Computed values

## N on O's site in amorphous InGaZnO4, at an O site originally bonded to In at 2.06 Å, Zn at 2.16 Å, In at 2.21 Å, In at 2.24 Å
HISS results
remark: a learned potential made the glass; not checked against measurements, and a related check on crystals missed; a single hole may be bound too weakly; one site in one model
transition level below conduction band (+1/0): 2.15 eV
transition level above valence band (+1/0): 1.30 eV

## Si-terminated fluorite CoSi2(111) with one adsorbed Co atom per cell, cut with its top layer 0.77 Å above the next (Co) layer, 147 Å² surface cell
r2SCAN meta-GGA results
remark: not checked against measurements; a lower electronic state was found but not used
fraction of reflected electrons that keep their in-plane wavevector: 0.66
fraction of electrons reflected into another band: 0.46

## a 2-atom Nb cluster on Cu(111), lowest form found, unreacted with the surface
DFT (PBEsol) results
remark: the same calculation in r2SCAN+rVV10 missed its lab check
binding energy per atom against isolated adatoms (positive if bound): 1.52 eV
energy to detach one atom as an isolated adatom: 3.04 eV
energy per atom relative to the bulk metal: 2.24 eV

## a-Si<sub>3</sub>N<sub>4</sub> surface bearing 4.3 NH<sub>2</sub> groups and 4.3 NH groups per nm², reaction NH2* + nPrCOOH → C4H7O2* + NH3 (nPrCOOH = butanoic acid), 10 Pa gas pressure, 1.16 nm² cell
transition-state theory on rev-vdW-DF2//r²SCAN+rVV10 results
remark: this method missed its lab check on sticking probabilities; its edge-sharing tetrahedra may be unusually reactive; one patch of a glass that a learned potential made; the slab has a lower form
log10 of the net rate per site in s⁻¹, ignoring competing reactions (150 °C): -0.6
log10 of the net rate per site in s⁻¹, ignoring competing reactions (250 °C): -0.7
log10 of the net rate per site in s⁻¹, ignoring competing reactions (350 °C): -0.7
log10 of the net rate per site in s⁻¹, ignoring competing reactions (450 °C): -0.7

## InP (indium phosphide), Va<sub>In</sub>–Va<sub>P</sub> pair, charge +1, spin 1/2, about Cs symmetry, nucleus: P with 4 In at 2.55 to 2.57 Å, 4.07 Å from the atom with the most spin
HSE06 hybrid DFT results
remark: the isotropic part lacks core polarization
isotropic ³¹P hyperfine coupling a: 27.1 MHz
axial ³¹P hyperfine coupling b (A∥ = a + 2b): 15.2 MHz

## otherwise H-saturated Si(001)(2×1), reaction SiH4(g) → SiH3* + H* (dissociative adsorption) at the two atoms of one dimer (bare Si and bare Si), 2.36 nm² slab cell
RPBE//r²SCAN+rVV10 results
remark: not checked against measurements
adsorption energy before reaction (negative if bound): 0.07 eV
reaction energy (from the separated reactants to the product): -1.80 eV

## chlorine at the coincidence-lattice interface of copper (111) with the titanium-terminated (111) face of TiN, solute occupying an Cu site 1.1 Å from the interface plane, one per 0.66 nm², surface cells matched 4:3, rotated by 30°, TiN strained -2.4% and -2.4%
r2SCAN meta-GGA results
remark: not checked against measurements; an idealized interface, with no sites tried inside the TiN
segregation energy from a substitutional site in bulk Cu (negative if bound): -0.91 eV

## H-transfer step from adsorbed CH<sub>3</sub>C(O)<sub>2</sub>CHC(C)O to the Mo(110) surface, CH<sub>3</sub>C(O)<sub>2</sub>CHC(C)O* → CH<sub>3</sub>C(O)<sub>2</sub>CC(C)O* + H*
harmonic transition-state theory on rev-vdW-DF2 results
remark: this method missed its lab check on barriers
log10 of the forward rate constant in s⁻¹ (200 °C): 0.7
log10 of the forward rate constant in s⁻¹ (300 °C): 2.9
log10 of the forward rate constant in s⁻¹ (400 °C): 4.5
log10 of the backward rate constant in s⁻¹ (300 °C, per site at unit coverages): 3.7